Computed values

Crystal	Space group	Method	Remark	Energy of formation [eV per atom]
Ta-Nb-W-Mo compound TaNbW<sub>4</sub>Mo<sub>2</sub>	P-4m2, No. 115	HSE06 hybrid DFT	doubtful: it includes the strain energy of another functional's geometry	-0.10